DFT-r2SCAN gives an O atom (of a hydroxyl; neighbours Zn at 1.97 Å (which has 5 O), Zn at 2.07 Å (5 O), Zn at 2.09 Å (5 O); H at 0.970 Å; 0.97 Å from the defect) at interstitial H (charge +1; as a hydroxyl; nearest metals Zn at 2.4 Å, Zn at 2.4 Å, Zn at 2.5 Å, Zn at 2.7 Å and In at 2.7 Å) in amorphous In-Ga-Zn oxide (In:Ga:Zn = 1:1:4) (remark: not checked against measurements; a learned potential made the glass; without the cell's charged background, about 0.2 eV higher per unit of positive charge; with the core hole its sign may differ) an O 1s XPS binding energy shift (initial-state approximation) referenced to the mean of all O sites in the defect-free film of 0.38 eV and an initial-state chemical shift of the O 1s XPS binding energy from the same atom's defect-free value of 0.85 eV.